{"compound": "Pd2AuSnSb", "space_group": "P3m1", "system": "neutral Au-on-Sb antisite, 30-atom cell", "method": "PBEsol", "near-Fermi-level density of states (DOS, window half-width ≈ 0.4 eV) [states/eV per atom]": 0.361}